* gaseous WF5(OtBu), name: (tert-butoxo)pentafluorotungsten: ωB97M-V//ωB97X-D3(BJ) (remark: not checked against measurements; the ion is at best metastable) IP_ad 10.42 eV
* gaseous SiCl3CHSiCl3: ωB97M-V//ωB97X-D3(BJ) (remark: not checked against measurements) adiabatic ionization energy (rearranged cation) 8.67 eV
* gaseous SiH3Cl, name: chlorosilane: r²SCAN-D4//ωB97X-D3(BJ) IP_ad 10.98 eV
* gaseous BMe(OSiH3), name: methyl(siloxo)boron: ωB97M-V//ωB97X-D3(BJ) (remark: not checked against measurements) IP_ad 5.40 eV
* gaseous PFBr2, name: dibromofluorophosphine: ωB97M-V//ωB97X-D3(BJ) (remark: not checked against measurements) IP_ad 9.80 eV, EA (adiabatic) 1.43 eV, anion vertical electron detachment energy (VEDE) 3.75 eV
* gaseous GeBrI, name: bromoiodogermylene: PBE0-D3(BJ)//ωB97X-D3(BJ) (remark: not checked against measurements) IP_ad 9.16 eV, EA (adiabatic) 1.78 eV
* gaseous FeOBr, name: bromooxoiron: B2GP-PLYP-D3(BJ)//ωB97X-D3(BJ) (remark: not checked against measurements; the double hybrid and the other functionals disagree; spin-contaminated) IP_ad 11.04 eV
* gaseous AsH2I, name: iodoarsine: B2GP-PLYP-D3(BJ)//ωB97X-D3(BJ) (remark: not checked against measurements; the ion may have a lower form) IP_ad 9.23 eV
* gaseous CuCl(PH3), name: chloro(phosphine)copper: ωB97M-V//ωB97X-D3(BJ) (remark: not checked against measurements; the double hybrid and the other functionals disagree) IP_ad 9.25 eV
* gaseous Se(iPr)2, name: diisopropylselenium: CCSD(T)//ωB97X-D3(BJ) (remark: not checked against measurements) IP_ad 7.94 eV
* gaseous W(NH2)3, name: triamidotungsten: PBE0-D3(BJ)//ωB97X-D3(BJ) (remark: not checked against measurements; a ground state's spin is unsure) IP_ad 6.20 eV
* gaseous SeHMe, name: hydrido(methyl)selenium: B2GP-PLYP-D3(BJ)//ωB97X-D3(BJ) (remark: not checked against measurements) IP_ad 8.87 eV
* gaseous PtOCl2, name: dichlorooxoplatinum: CCSD(T)//ωB97X-D3(BJ) (remark: not checked against measurements; a ground state's spin is unsure) IP_ad 9.78 eV, VEA 3.59 eV, EA (adiabatic) 3.84 eV
* gaseous NF2Cl, name: chlorodifluoroamine: PBE0-D3(BJ)//ωB97X-D3(BJ) (remark: not checked against measurements) IP_ad 10.98 eV, adiabatic electron affinity (optimised anion fragmented but still loosely held together) 2.33 eV, vertical detachment energy of the anion (weakly bound fragments) 3.65 eV
* gaseous GeMe2(OAc), name: (acetato)dimethylgermanium: ωB97M-V//ωB97X-D3(BJ) (remark: not checked against measurements) IP_ad 5.63 eV
* gaseous RhFCl2, name: dichlorofluororhodium: r²SCAN-D4//ωB97X-D3(BJ) (remark: not checked against measurements; a ground state's spin is unsure) IP_ad 10.05 eV, EA (adiabatic) 3.46 eV, anion vertical electron detachment energy (VEDE) 4.11 eV
* gaseous GeCl2(OSiH3), name: dichloro(siloxo)germanium: ωB97M-V//ωB97X-D3(BJ) (remark: not checked against measurements) IP_ad 8.09 eV
* gaseous Ir(PF3)2, name: bis(trifluorophosphine)iridium: B2GP-PLYP-D3(BJ)//ωB97X-D3(BJ) (remark: not checked against measurements) IP_ad 7.56 eV, VEA 2.18 eV, EA (adiabatic) 2.97 eV, anion vertical electron detachment energy (VEDE) 3.67 eV
* gaseous C6H2F3 (SMILES Fc1[c]cc(F)c(F)c1): ωB97M-V//ωB97X-D3(BJ) (remark: not checked against measurements) IP_ad 9.16 eV
* gaseous Fe(Me-amd), name: (N,N'-dimethylacetamidinato)iron: ωB97M-V//ωB97X-D3(BJ) (remark: not checked against measurements; a ground state's spin is unsure) IP_ad 5.74 eV
* gaseous Cu(py), name: (pyridine)copper: ωB97M-V//ωB97X-D3(BJ) (remark: not checked against measurements) IP_ad 5.31 eV
* gaseous H3PO4, name: phosphoric acid: ωB97M-V//ωB97X-D3(BJ) (remark: not checked against measurements) IP_ad 10.46 eV
* gaseous MoS3, name: molybdenum trisulfide: r²SCAN-D4//ωB97X-D3(BJ) (remark: not checked against measurements; the double hybrid and the other functionals disagree) adiabatic ionization energy (rearranged cation) 8.56 eV
* gaseous NHI, name: hydridoiodonitrogen: ωB97M-V//ωB97X-D3(BJ) (remark: not checked against measurements; a ground state's spin is unsure) IP_ad 9.57 eV